First-principles data

amorphous In-Ga-Zn-O (In:Ga:Zn = 1:3:2), O atom (bonded to 2 Ga and 1 Zn; 3.11 Å from the defect) at an O vacancy with one H 3.9 Å away (charge -1; as H on metal; the missing O was bonded to 1 Ga and 3 Zn; the metals nearest to the vacant site are Ga at 1.6 Å, Zn at 1.6 Å, Ga at 2.0 Å, Ga at 3.2 Å and Ga at 3.3 Å) | r2SCAN (remark: not checked against measurements; a learned potential made the glass; it may ionize in a larger cell; metals trap two of the electrons, and in HSE06 such forms are almost never as stable as charge +1; without the cell's charged background, about 0.2 eV higher per unit of positive charge; with the core hole its sign may differ) | O 1s binding energy shift without final-state effects, relative to the O average in the defect-free film: -0.23 eV | initial-state contribution to the O 1s binding energy shift, referenced to the same atom with no defect present: -0.17 eV
amorphous In-Zn-O with In:Zn = 1:1, O atom (bonded to 2 In and 2 Zn; 3.74 Å from the defect) at interstitial H (charge +1; as a hydroxyl; nearest metals Zn at 2.5 Å, Zn at 2.5 Å, Zn at 2.5 Å, In at 2.7 Å and In at 2.8 Å) | r2SCAN (remark: not checked against measurements; a learned potential made the glass; includes a lasting rearrangement of the glass; without the cell's charged background, about 0.2 eV higher per unit of positive charge; with the core hole its sign may differ) | O 1s binding energy shift without final-state effects, relative to the O average in the defect-free film: 0.08 eV | initial-state contribution to the O 1s binding energy shift, referenced to the same atom with no defect present: 0.21 eV
amorphous In-Ga-Zn oxide (In:Ga:Zn = 4:1:1), O atom (bonded to 3 In; 3.07 Å from the defect) at an O vacancy holding one H (charge -1; as H on metal; the missing O was bonded to 4 In; nearest metals In at 1.9 Å, In at 1.9 Å, In at 2.2 Å, In at 2.7 Å and In at 3.9 Å) | r2SCAN (remark: not checked against measurements; a learned potential made the glass; it may ionize in a larger cell; metals trap two of the electrons, and in HSE06 such forms are almost never as stable as charge +1; without the cell's charged background, about 0.2 eV higher per unit of positive charge; with the core hole its sign may differ) | O 1s binding energy shift without final-state effects, relative to the O average in the defect-free film: -0.29 eV | initial-state contribution to the O 1s binding energy shift, referenced to the same atom with no defect present: -0.01 eV
amorphous In-Zn-O with In:Zn = 2:1, O atom (bonded to 4 In and 1 Zn; 3.38 Å from the defect) at interstitial H (charge +1; as a hydroxyl; nearest metals Zn at 2.4 Å, Zn at 2.5 Å, In at 2.6 Å, Zn at 2.6 Å and Zn at 3.0 Å) | r2SCAN (remark: not checked against measurements; a learned potential made the glass; without the cell's charged background, about 0.2 eV higher per unit of positive charge; with the core hole its sign may differ) | O 1s binding energy shift without final-state effects, relative to the O average in the defect-free film: 0.22 eV | initial-state contribution to the O 1s binding energy shift, referenced to the same atom with no defect present: 0.14 eV
amorphous Ga-Zn-O with Ga:Zn = 1:1, O atom (bonded to 2 Ga and 1 Zn; 3.08 Å from the defect) at interstitial H (charge -1; as H on metal; nearest metals Zn at 1.7 Å, Zn at 1.7 Å, Zn at 3.2 Å, Ga at 3.3 Å and Ga at 3.3 Å) | r2SCAN (remark: not checked against measurements; a learned potential made the glass; usually not the lowest form at this charge; without the cell's charged background, about 0.2 eV higher per unit of positive charge; with the core hole its sign may differ) | O 1s binding energy shift without final-state effects, relative to the O average in the defect-free film: -0.37 eV | initial-state contribution to the O 1s binding energy shift, referenced to the same atom with no defect present: 0.16 eV
amorphous In-Ga-Zn-O (In:Ga:Zn = 1:4:1), O atom (bonded to 3 Ga; 2.90 Å from the defect) at an O vacancy holding one H (charge +1; as H on metal; the missing O was bonded to 1 In, 1 Ga and 1 Zn; nearest metals Ga at 2.1 Å, Zn at 2.1 Å, In at 2.7 Å, Ga at 2.7 Å and Zn at 3.1 Å) | r2SCAN (remark: not checked against measurements; a learned potential made the glass; without the cell's charged background, about 0.2 eV higher per unit of positive charge; with the core hole its sign may differ) | O 1s binding energy shift without final-state effects, relative to the O average in the defect-free film: 0.12 eV | initial-state contribution to the O 1s binding energy shift, referenced to the same atom with no defect present: 0.25 eV
amorphous In-Ga-O with In:Ga = 1:5, O atom (bonded to 1 In and 2 Ga; 2.27 Å from the defect) at an O vacancy holding two H (charge +2; as one H on metal and a hydroxyl; the missing O was bonded to 3 Ga; nearest metals Ga at 1.9 Å, Ga at 2.2 Å, Ga at 2.3 Å, In at 3.5 Å and Ga at 3.7 Å) | r2SCAN (remark: not checked against measurements; a learned potential made the glass; without the cell's charged background, about 0.2 eV higher per unit of positive charge; with the core hole its sign may differ) | O 1s binding energy shift without final-state effects, relative to the O average in the defect-free film: -0.34 eV | initial-state contribution to the O 1s binding energy shift, referenced to the same atom with no defect present: 0.22 eV
amorphous Ga-Zn-O with Ga:Zn = 2:1, O atom (bonded to 2 Ga and 1 Zn; 3.95 Å from the defect) at interstitial H (charge -1; as a hydroxyl; nearest metals Zn at 2.3 Å, Ga at 2.4 Å, Zn at 2.9 Å, Ga at 2.9 Å and Ga at 3.1 Å) | r2SCAN (remark: not checked against measurements; a learned potential made the glass; metals trap two of the electrons; includes a lasting rearrangement of the glass; without the cell's charged background, about 0.2 eV higher per unit of positive charge; with the core hole its sign may differ) | O 1s binding energy shift without final-state effects, relative to the O average in the defect-free film: 0.29 eV | initial-state contribution to the O 1s binding energy shift, referenced to the same atom with no defect present: 0.34 eV
amorphous In-Ga-O with In:Ga = 1:2, O atom (bonded to 1 In and 2 Ga; 2.44 Å from the defect) at interstitial H (charge +1; as a hydroxyl; nearest metals Ga at 2.4 Å, In at 2.6 Å, Ga at 3.1 Å, Ga at 3.2 Å and In at 3.2 Å) | r2SCAN (remark: not checked against measurements; a learned potential made the glass; includes a lasting rearrangement of the glass; without the cell's charged background, about 0.2 eV higher per unit of positive charge; with the core hole its sign may differ) | O 1s binding energy shift without final-state effects, relative to the O average in the defect-free film: 0.15 eV | initial-state contribution to the O 1s binding energy shift, referenced to the same atom with no defect present: -0.12 eV
amorphous In-Ga-Zn-O (In:Ga:Zn = 5:1:3), O atom (bonded to 1 In, 1 Ga and 2 Zn; 3.36 Å from the defect) at an O vacancy holding one H (charge +1; as H on metal; the missing O was bonded to 2 In and 2 Zn; nearest metals Zn at 1.9 Å, Zn at 2.0 Å, In at 2.2 Å, In at 2.4 Å and Ga at 3.3 Å) | r2SCAN (remark: not checked against measurements; a learned potential made the glass; without the cell's charged background, about 0.2 eV higher per unit of positive charge; with the core hole its sign may differ) | O 1s binding energy shift without final-state effects, relative to the O average in the defect-free film: 0.66 eV | initial-state contribution to the O 1s binding energy shift, referenced to the same atom with no defect present: -0.17 eV
amorphous In-Ga-Zn-O (In:Ga:Zn = 3:2:1), O atom (bonded to 2 In and 1 Ga; 3.57 Å from the defect) at interstitial H (charge +1; as a hydroxyl; nearest metals Ga at 2.4 Å, Zn at 2.7 Å, In at 2.7 Å, Ga at 2.8 Å and In at 3.2 Å) | r2SCAN (remark: not checked against measurements; a learned potential made the glass; without the cell's charged background, about 0.2 eV higher per unit of positive charge; with the core hole its sign may differ) | O 1s binding energy shift without final-state effects, relative to the O average in the defect-free film: 0.01 eV | initial-state contribution to the O 1s binding energy shift, referenced to the same atom with no defect present: 0.06 eV
amorphous In-Ga-Zn oxide (In:Ga:Zn = 4:2:3), O atom (bonded to 2 In and 1 Ga; 2.58 Å from the defect) at an O vacancy with one H 2.2 Å away (charge -1; as H on metal; the missing O was bonded to 1 In, 1 Ga and 2 Zn; the metals nearest to the vacant site are Zn at 1.4 Å, Ga at 1.5 Å, Zn at 2.0 Å, In at 2.4 Å and Zn at 3.4 Å) | r2SCAN (remark: not checked against measurements; a learned potential made the glass; it may ionize in a larger cell; metals trap two of the electrons, and in HSE06 such forms are almost never as stable as charge +1; without the cell's charged background, about 0.2 eV higher per unit of positive charge; with the core hole its sign may differ) | O 1s binding energy shift without final-state effects, relative to the O average in the defect-free film: -0.16 eV | initial-state contribution to the O 1s binding energy shift, referenced to the same atom with no defect present: 0.04 eV
amorphous In-Ga-O with In:Ga = 2:1, O atom (bonded to 2 In and 1 Ga; to 3 In and 1 Ga without the defect; 3.93 Å from the defect) at an O vacancy holding one H (charge -1; as H on metal; the missing O was bonded to 2 In and 2 Ga; nearest metals In at 1.9 Å, Ga at 1.9 Å, Ga at 2.1 Å, In at 2.6 Å and Ga at 3.5 Å) | r2SCAN (remark: not checked against measurements; a learned potential made the glass; metals trap two of the electrons, and in HSE06 such forms are almost never as stable as charge +1; without the cell's charged background, about 0.2 eV higher per unit of positive charge; with the core hole its sign may differ) | O 1s binding energy shift without final-state effects, relative to the O average in the defect-free film: -0.27 eV | initial-state contribution to the O 1s binding energy shift, referenced to the same atom with no defect present: -0.42 eV
amorphous Ga-Zn-O with Ga:Zn = 1:5, O atom (bonded to 1 Ga and 3 Zn; 2.66 Å from the defect) at an O vacancy (charge +2; the missing O was bonded to 1 Ga and 3 Zn; nearest metals Ga at 2.0 Å, Zn at 2.1 Å, Zn at 2.6 Å, Zn at 2.7 Å and Ga at 3.2 Å) | r2SCAN (remark: not checked against measurements; a learned potential made the glass; without the cell's charged background, about 0.2 eV higher per unit of positive charge; with the core hole its sign may differ) | O 1s binding energy shift without final-state effects, relative to the O average in the defect-free film: 0.97 eV | initial-state contribution to the O 1s binding energy shift, referenced to the same atom with no defect present: 0.79 eV
amorphous Ga-Zn-O with Ga:Zn = 5:1, O atom (bonded to 2 Ga and 1 Zn; 3.75 Å from the defect) at an O vacancy (charge 0; the missing O was bonded to 3 Ga; nearest metals Ga at 1.5 Å, Ga at 1.8 Å, Ga at 2.4 Å, Zn at 3.2 Å and Ga at 3.5 Å) | r2SCAN (remark: not checked against measurements; a learned potential made the glass; with the core hole its sign may differ) | O 1s binding energy shift without final-state effects, relative to the O average in the defect-free film: 0.28 eV | initial-state contribution to the O 1s binding energy shift, referenced to the same atom with no defect present: 0.37 eV
amorphous Ga-Zn-O with Ga:Zn = 1:2, O atom (bonded to 2 Ga and 2 Zn; 2.58 Å from the defect) at interstitial H (charge -1; as H on metal; nearest metals Zn at 1.6 Å, Zn at 1.7 Å, Ga at 2.7 Å, Zn at 3.0 Å and Ga at 3.5 Å) | r2SCAN (remark: not checked against measurements; a learned potential made the glass; usually not the lowest form at this charge; includes a lasting rearrangement of the glass; without the cell's charged background, about 0.2 eV higher per unit of positive charge; with the core hole its sign may differ) | O 1s binding energy shift without final-state effects, relative to the O average in the defect-free film: 0.71 eV | initial-state contribution to the O 1s binding energy shift, referenced to the same atom with no defect present: -0.03 eV
amorphous In-Ga-O with In:Ga = 1:1, O atom (of a hydroxyl; neighbours Ga at 1.87 Å (which has 4 O), Ga at 1.88 Å (4 O); H at 1.014 Å; 1.01 Å from the defect) at interstitial H (charge +1; as a hydroxyl; nearest metals Ga at 2.3 Å, Ga at 2.4 Å, Ga at 2.7 Å, Ga at 2.8 Å and In at 2.9 Å) | r2SCAN (remark: not checked against measurements; a learned potential made the glass; without the cell's charged background, about 0.2 eV higher per unit of positive charge; with the core hole its sign may differ) | O 1s binding energy shift without final-state effects, relative to the O average in the defect-free film: 1.25 eV | initial-state contribution to the O 1s binding energy shift, referenced to the same atom with no defect present: 1.94 eV
amorphous In-Ga-Zn-O (In:Ga:Zn = 1:2:1), O atom (bonded to 2 In and 1 Zn; 2.93 Å from the defect) at an O vacancy holding one H (charge -1; as H on metal; the missing O was bonded to 2 In, 1 Ga and 1 Zn; nearest metals Zn at 1.9 Å, In at 2.3 Å, In at 2.3 Å, Ga at 2.5 Å and In at 3.4 Å) | r2SCAN (remark: not checked against measurements; a learned potential made the glass; it may ionize in a larger cell; metals trap two of the electrons, and in HSE06 such forms are almost never as stable as charge +1; without the cell's charged background, about 0.2 eV higher per unit of positive charge; with the core hole its sign may differ) | O 1s binding energy shift without final-state effects, relative to the O average in the defect-free film: -0.81 eV | initial-state contribution to the O 1s binding energy shift, referenced to the same atom with no defect present: -0.17 eV
amorphous In-Ga-Zn-O (In:Ga:Zn = 2:1:2), O atom (bonded to 1 In and 3 Zn; 2.99 Å from the defect) at interstitial H (charge -1; as H on metal; nearest metals Zn at 1.6 Å, In at 1.9 Å, Ga at 3.4 Å, Zn at 3.5 Å and Zn at 3.5 Å) | r2SCAN (remark: not checked against measurements; a learned potential made the glass; usually not the lowest form at this charge; without the cell's charged background, about 0.2 eV higher per unit of positive charge; with the core hole its sign may differ) | O 1s binding energy shift without final-state effects, relative to the O average in the defect-free film: 0.20 eV | initial-state contribution to the O 1s binding energy shift, referenced to the same atom with no defect present: -0.12 eV
amorphous In-Ga-Zn oxide (In:Ga:Zn = 2:3:1), O atom (bonded to 3 In and 1 Zn; 2.62 Å from the defect) at an O vacancy (charge 0; the missing O was bonded to 3 In and 1 Ga; nearest metals In at 1.7 Å, In at 2.3 Å, Ga at 2.5 Å, Ga at 2.8 Å and In at 2.8 Å) | r2SCAN (remark: not checked against measurements; a learned potential made the glass; with the core hole its sign may differ) | O 1s binding energy shift without final-state effects, relative to the O average in the defect-free film: 0.48 eV | initial-state contribution to the O 1s binding energy shift, referenced to the same atom with no defect present: 0.27 eV
amorphous In-Ga-Zn-O (In:Ga:Zn = 2:1:3), O atom (bonded to 3 In and 1 Zn; 3.04 Å from the defect) at an O vacancy holding one H (charge +1; as H on metal; the missing O was bonded to 2 In, 1 Ga and 1 Zn; nearest metals Ga at 1.7 Å, In at 2.2 Å, In at 2.5 Å, Zn at 2.5 Å and Ga at 3.2 Å) | r2SCAN (remark: not checked against measurements; a learned potential made the glass; without the cell's charged background, about 0.2 eV higher per unit of positive charge; with the core hole its sign may differ) | O 1s binding energy shift without final-state effects, relative to the O average in the defect-free film: 0.47 eV | initial-state contribution to the O 1s binding energy shift, referenced to the same atom with no defect present: 0.10 eV
underdense amorphous InGaZnO4 of density 4.75 g/cm³, O atom (bonded to 2 In and 2 Zn; 2.86 Å from the defect) at an O vacancy holding two H (charge 0; as two H on metals; the missing O was bonded to 1 In and 3 Zn; nearest metals Zn at 1.8 Å, In at 1.9 Å, Zn at 2.0 Å, Zn at 3.2 Å and Zn at 3.2 Å) | r2SCAN (remark: not checked against measurements; a learned potential made the glass; includes a lasting rearrangement of the glass; with the core hole its sign may differ) | O 1s binding energy shift without final-state effects, relative to the O average in the defect-free film: 0.26 eV | initial-state contribution to the O 1s binding energy shift, referenced to the same atom with no defect present: 0.16 eV
amorphous In-Ga-O with In:Ga = 3:1, O atom (bonded to 3 In; to 4 In without the defect; 3.32 Å from the defect) at interstitial H (charge -1; as a hydroxyl; nearest metals In at 2.5 Å, In at 2.5 Å, In at 2.8 Å, In at 3.0 Å and In at 3.3 Å) | r2SCAN (remark: not checked against measurements; a learned potential made the glass; it may ionize in a larger cell; metals trap two of the electrons, and in HSE06 such forms are almost never as stable as charge +1; includes a lasting rearrangement of the glass; without the cell's charged background, about 0.2 eV higher per unit of positive charge; with the core hole its sign may differ) | O 1s binding energy shift without final-state effects, relative to the O average in the defect-free film: 0.13 eV | initial-state contribution to the O 1s binding energy shift, referenced to the same atom with no defect present: 0.20 eV
amorphous In-Zn-O with In:Zn = 1:2, O atom (neighbours Zn at 1.90 Å (which has 5 O), Zn at 1.99 Å (5 O), In at 2.12 Å (6 O), In at 2.27 Å (5 O)), defect-free, melt-quenched sample 7 | r2SCAN (remark: not checked against measurements; a learned potential made the glass) | O 1s binding energy shift without final-state effects, relative to the O average in the defect-free film: -0.09 eV
amorphous In-Zn-O with In:Zn = 1:5, O atom (bonded to 1 In and 3 Zn; 3.83 Å from the defect) at an O vacancy (charge +2; the missing O was bonded to 2 In and 2 Zn; nearest metals Zn at 2.0 Å, In at 2.4 Å, Zn at 2.6 Å, In at 2.9 Å and Zn at 3.3 Å) | r2SCAN (remark: not checked against measurements; a learned potential made the glass; without the cell's charged background, about 0.2 eV higher per unit of positive charge; with the core hole its sign may differ) | O 1s binding energy shift without final-state effects, relative to the O average in the defect-free film: 0.04 eV | initial-state contribution to the O 1s binding energy shift, referenced to the same atom with no defect present: -0.05 eV
amorphous Ga2O3, O atom (bonded to 3 Ga; 3.05 Å from the defect) at interstitial H (charge -1; as a hydroxyl; nearest metals Ga at 2.4 Å, Ga at 2.4 Å, Ga at 2.9 Å, Ga at 3.3 Å and Ga at 3.4 Å) | r2SCAN (remark: not checked against measurements; a learned potential made the glass; metals trap two of the electrons; includes a lasting rearrangement of the glass; without the cell's charged background, about 0.2 eV higher per unit of positive charge; with the core hole its sign may differ) | O 1s binding energy shift without final-state effects, relative to the O average in the defect-free film: 0.13 eV | initial-state contribution to the O 1s binding energy shift, referenced to the same atom with no defect present: 0.14 eV
amorphous In-Ga-Zn oxide (In:Ga:Zn = 3:1:1), O atom (bonded to 2 In and 1 Zn; 3.82 Å from the defect) at an O vacancy (charge 0; the missing O was bonded to 3 In and 1 Zn; nearest metals In at 2.0 Å, In at 2.1 Å, Zn at 2.5 Å, In at 2.7 Å and Zn at 2.9 Å) | r2SCAN (remark: not checked against measurements; a learned potential made the glass; it may ionize in a larger cell; with the core hole its sign may differ) | O 1s binding energy shift without final-state effects, relative to the O average in the defect-free film: 0.47 eV | initial-state contribution to the O 1s binding energy shift, referenced to the same atom with no defect present: 0.14 eV
amorphous In-Ga-Zn-O (In:Ga:Zn = 5:1:6), O atom (bonded to 2 In, 1 Ga and 1 Zn; 3.04 Å from the defect) at interstitial H (charge -1; as H on metal; nearest metals In at 1.9 Å, In at 2.1 Å, Zn at 2.7 Å, Zn at 2.9 Å and In at 3.1 Å) | r2SCAN (remark: not checked against measurements; a learned potential made the glass; usually not the lowest form at this charge; without the cell's charged background, about 0.2 eV higher per unit of positive charge; with the core hole its sign may differ) | O 1s binding energy shift without final-state effects, relative to the O average in the defect-free film: 0.15 eV | initial-state contribution to the O 1s binding energy shift, referenced to the same atom with no defect present: -0.08 eV
amorphous In-Zn-O with In:Zn = 5:1, O atom (neighbours Zn at 1.97 Å (which has 4 O), In at 2.10 Å (5 O), Zn at 2.10 Å (4 O), In at 2.33 Å (6 O); 1.61 Å from the defect) at an O vacancy (charge +2; the missing O was bonded to 1 In and 2 Zn; nearest metals Zn at 2.0 Å, Zn at 2.1 Å, In at 2.3 Å, Zn at 3.2 Å and In at 3.6 Å) | r2SCAN (remark: not checked against measurements; a learned potential made the glass; without the cell's charged background, about 0.2 eV higher per unit of positive charge; with the core hole its sign may differ) | O 1s binding energy shift without final-state effects, relative to the O average in the defect-free film: 0.46 eV | initial-state contribution to the O 1s binding energy shift, referenced to the same atom with no defect present: 0.83 eV